Simulation summary

Within r2SCAN meta-GGA, the (101) surface of ThOsSi3 (I4mm) is found to have a surface energy of 1.69 J/m2.

Hf$_{2}$N$_{2}$Te (P$\bar{3}$m1) was studied in r2SCAN meta-GGA, where its volume equals 16.4 Å³/atom.

Within r2SCAN meta-GGA, Pt$_{5}$Si$_{2}$ (I4/mmm) is found to have a net magnetic moment of 0.00 μB/atom.

Within DFT (PBEsol), Cu$_{3}$Si (Pmmn) is found to have a net magnetic moment of 0.00 μB/atom.

ScBeAlC$_{2}$ (P2/m) was studied in r2SCAN meta-GGA, where its net magnetic moment equals 0.00 μB/atom.

Within r2SCAN+rVV10, a (0001)-oriented surface of Li$_{4}$B$_{3}$N$_{3}$Te$_{2}$ (P321) is found to have a semilocal ionisation energy of 4.12 eV and a semilocal electron affinity of 1.18 eV.

BaCdI$_{4}$ (C2/c) was studied in HSE06+D3, where its computed least direct gap equals 3.70 eV, its density equals 5.30 g/cm³ and its energy above competing phases equals 35 meV/atom.

the F–Si(CH$_{2}$)–O–Si–H dimer (ε = +1.5%) was studied in VASP (PBE, initial state), where its Si 2p shift of the right atom equals 0.43 eV.

Within DFT (PBE), LaAg2 (Imma) is found to have a formation energy of -0.31 eV/atom.

Cu$_{2}$O with 10^15 nitrogen dopant atoms per cubic centimetre, synthesized at 650 °C with the anion share set to 0 was studied in our DFT code (r2SCAN), where its log10 of the holes per cm³ equals 19.27, its log10 of the compensating charge per cm³ equals 14.23 and its supersaturation equals -0.115 eV.

Within r2SCAN meta-GGA, NdZn$_{2}$ (Imma) (remark: 4f levels left out) is found to have a computed band gap of 0.00 eV.

Ga2AsSb at −2% strain was studied in HSE with spin-orbit coupling, exact exchange interpolated by composition, where its height of the lowest X or L valley equals 0.0432 eV.